Computed values

Na2CrH2F8 (C2/m) by r²SCAN+U -> mean on site force constant (Na) 46 N/m, mean on site force constant (Cr) 609 N/m, mean on site force constant (H) 220 N/m, mean on site force constant (F) 172 N/m
half-Heusler TiFeTe by r2SCAN meta-GGA -> mean on site force constant (Fe) 215 N/m, mean on site force constant (Ti) 170 N/m, mean on site force constant (Te) 233 N/m